Crystal & Method & Remark & Electron barrier height [eV] & Hole barrier height [eV] \\
\hline
Fe on 4H-SiC(0001) & r2SCAN with HSE06 band edges & this method failed its lab check & 1.59 & 1.55 \\